| formula | space group | system | theory | remark | result |
|---|---|---|---|---|---|
| Rb2LiYBr6 elpasolite | - | - | HSE06 | - | calculated energy gap 5.4 eV |
| Ca2PbTe3 | P-3m1, No. 164 | - | r2SCAN | - | hole effective mass (harmonic mean over directions) 0.340 m₀ |
| ScCu2GaO4 | P-3m1, No. 164 | external pressure of 8 GPa | PBEsol | without LO-TO splitting | maximum zone-center phonon frequency (no LO-TO splitting) 787 cm^-1 |
| TiAuIn | F-43m, No. 216 | - | WC | - | C44 56.20 GPa; Poisson's ratio (Voigt–Reuss–Hill average) 0.332; polycrystalline P-wave velocity 4.311 km s⁻¹; aggregate shear-wave velocity VS 2.164 km s⁻¹; ΘD (elastic) 264.4 K |
| Ag2Tl | Cm, No. 8 | - | PET-OMat-S (machine-learned potential) | - | lowest zone-centre optic mode frequency (negative when imaginary) 14.60 cm^-1 |
| Ca2TlInBr5Cl | P1, No. 1 | - | PBEsol | - | bulk modulus B 21 GPa |
| HfNb2Mo3 | Cmmm | on the lattice of TiNb2Mo3 | LDA | - | average DOS within approximately ±0.2 eV of the Fermi level 0.911 states/eV per atom |
| Cs2Mg3SiAs4 | C222, No. 21 | - | PET-OMat-S (machine-learned potential) | - | E_f -0.6 eV/atom |
| Ca2VN3 | C2/c, No. 15 | lattice fixed to that of Ca2NbN3 | PBEsol | - | calculated Eg^dir 0.824 eV |
| SrLa2S2H4 | I4/mmm, No. 139 | - | r2SCAN | doubtful: two programs disagree under PBEsol | effective mass of electrons 1.06 m₀ |
| Rh5Al3 | Cmmm | - | r2SCAN | - | mean atomic volume 14 Å³/atom |
| Ti8Mg3Cd | C2/m, No. 12 | - | PBEsol | - | bulk modulus B 82 GPa |
| Ge5SSeTe3 | Cm | +1% biaxial strain in the (001) plane | PET-OMAD-S (machine-learned potential) | - | mean atomic volume 24 Å³/atom |
| HfTiMoAu | P4mm | - | optB88-vdW | - | mean atomic volume 18 Å³/atom |
| VZr2 | P6/mmm | - | PBEsol | - | mean atomic volume 19 Å³/atom |
| K2YBiS4 | P2/m, No. 10 | uniaxial [100] strain of +1.5% | HSE06 | - | maximum distance from Y to its first-shell neighbors 2.781 Å; average lateral strain -0.376 % |